We ran r2SCAN meta-GGA on neutral $\mathrm{Sn_{Se}}$ (next to 3 Ge and 3 Sn) in Sn$_{3}$Ge$_{4}$Se$_{2}$Te$_{5}$ [Cm, no. 8] (relative to the pure elements, supercell of 42 atoms) and found that its formation energy E$_{f}$ is 1.56 eV. When neutral $\mathrm{V_{C}}$ in Cr$_{2}$W$_{2}$CN$_{3}$ [P$\bar{6}$m2, no. 187] (relative to the pure elements, supercell of 32 atoms) is calculated with optB88-vdW (remark: doubtful: it includes the strain energy of another functional's geometry), the formation energy E$_{f}$ is 0.57 eV.